Sr7Sb3O2 (I4/mmm) was studied in r²SCAN+rVV10, where its average atomic basin volume of strontium from Bader analysis equals 20.4 Å^3, its average atomic basin volume of antimony from Bader analysis equals 55.9 Å^3 and its average atomic basin volume of oxygen from Bader analysis equals 16.8 Å^3.
Within r2SCAN meta-GGA, RbNiRhS3 (No. 11) is found to have an average atomic basin volume of rubidium from Bader analysis of 26.9 Å^3, an average atomic basin volume of nickel from Bader analysis of 11.1 Å^3, an average atomic basin volume of rhodium from Bader analysis of 14.1 Å^3 and an average atomic basin volume of sulfur from Bader analysis of 24.5 Å^3.
Cs2AuTaSe4 (Fddd) was studied in r²SCAN+rVV10, where its average atomic basin volume of cesium from Bader analysis equals 39.4 Å^3, its average atomic basin volume of gold from Bader analysis equals 26.2 Å^3, its average atomic basin volume of tantalum from Bader analysis equals 15.4 Å^3 and its average atomic basin volume of selenium from Bader analysis equals 37.2 Å^3.
huntite-type GdGa3(BO3)4 was studied in r2SCAN meta-GGA, where its average atomic basin volume of gadolinium from Bader analysis equals 14.4 Å^3, its average atomic basin volume of gallium from Bader analysis equals 6.9 Å^3, its average atomic basin volume of boron from Bader analysis equals 1.4 Å^3 and its average atomic basin volume of oxygen from Bader analysis equals 12.7 Å^3.
Within r2SCAN meta-GGA, Y2Cu2Ag (No. 127) is found to have an average atomic basin volume of yttrium from Bader analysis of 16.2 Å^3, an average atomic basin volume of copper from Bader analysis of 21.1 Å^3 and an average atomic basin volume of silver from Bader analysis of 27.2 Å^3.
Within r²SCAN+rVV10, La3ZnAlSe7 (No. 173) is found to have an average atomic basin volume of lanthanum from Bader analysis of 21.7 Å^3, an average atomic basin volume of zinc from Bader analysis of 14.6 Å^3, an average atomic basin volume of aluminum from Bader analysis of 5.8 Å^3 and an average atomic basin volume of selenium from Bader analysis of 32.2 Å^3.
Zr6CoIn2 (No. 189) was studied in r2SCAN meta-GGA, where its average atomic basin volume of zirconium from Bader analysis equals 18.9 Å^3, its average atomic basin volume of cobalt from Bader analysis equals 21.9 Å^3 and its average atomic basin volume of indium from Bader analysis equals 29.4 Å^3.
Within r2SCAN meta-GGA, Gd2Si2O7 (No. 14) is found to have an average atomic basin volume of gadolinium from Bader analysis of 14.2 Å^3, an average atomic basin volume of silicon from Bader analysis of 2.7 Å^3 and an average atomic basin volume of oxygen from Bader analysis of 13.8 Å^3.